DFT results

| compound | case | method | remark | core-level Ga 2p binding-energy shift (relative to its element's mean in the defect-free film) [eV] |
|---|---|---|---|---|
| a-InGaZnO<sub>4</sub> (cooling rate 270 K/ps) | Ga atom (neighbours O at 1.85, 1.86 and 1.87 Å; H at 1.57 Å; nearest metal Zn at 2.63 Å; 1.57 Å from the defect) at interstitial H (charge -1; as H on metal; nearest metals Ga at 1.6 Å, Ga at 2.0 Å, In at 2.6 Å, Zn at 3.5 Å and Zn at 3.5 Å) | r2SCAN ΔSCF | not checked against measurements; a learned potential made the glass; usually not the lowest form at this charge; without the cell's charged background, about 0.2 eV higher per unit of positive charge | -0.25 |